Computed values

Within r²SCAN+rVV10, F-adsorbed Mo(100) (θ = 10.1 F/nm², initially adsorbate-free surface) (0.79 nm² supercell) (remark: from a provisional projection; r2SCAN+rVV10's magnetism here may be an artefact) is found to have an average back-bond ICOHP to Mo before surface modification (bonds that stay intact, surface Mo that receives 2 added F) of -2.18 eV and a mean ICOHP of remaining molybdenum–molybdenum back bonds after the modification at surface Mo attached to 2 added F of -1.75 eV.

Hf$_{0.5}$Zr$_{0.5}$O$_{2}$:Ga (Pca2₁, 12.5% cation-site substitution, 3.12% of O sites vacant for charge balance) ((001)-oriented film, ε = -2% (biaxial), one Hf$_{14}$Zr$_{14}$Ga$_{4}$O$_{62}$ special quasirandom structure, monodomain, x1 along the long cell axis, x3 along P referenced to fluorite) was studied in PBEsol (remark: not checked against measurements), where its C$_{44}$ equals 70 GPa, its C$_{55}$ equals 60 GPa and its C$_{66}$ equals 90 GPa.

A Ga atom (bonded to 4 O at 1.77 to 1.93 Å; 5.9 Å from the defect's centre; 2.2 Å into the amorphous InGaZnO4 from the interface) at C on O's site with added H (charge +3; 0.3 Å into the amorphous InGaZnO4 from the interface) in a stack of a-Al$_{2}$O$_{3}$/a-InGaZnO$_{4}$ stack was studied in PBEsol ΔSCF on HSE06 geometries (remark: atoms' shifts narrowly missed their lab check; one small model of the interface; includes a wider rearrangement of the stack; atoms move off their sites; a lower structure may be missing), where its E$_{B}$ − ⟨E$_{B}$⟩ for Ga 2p (average taken inside the amorphous InGaZnO$_{4}$ without the defect) equals 0.06 eV, its initial-state (IS) core-level shift ΔE$_{IS}$ of Ga 2p, with the mean binding energy inside the defect-free amorphous InGaZnO$_{4}$ taken as zero equals 0.17 eV and its Ga 2p final-state shift, referenced to the mean peak position in the interior of the pristine amorphous InGaZnO$_{4}$ equals -0.11 eV.

a junction of two fcc Rh(111) electrodes with 3.6 H atoms per nm² between them (bottom layer named first, in-plane close-packed rows parallel, upper lead aligned with lower lead) was studied in RPBE (remark: the same calculation in r2SCAN missed its lab check; an idealized interface), where its minimum work of separation equals 3.22 J/m^2.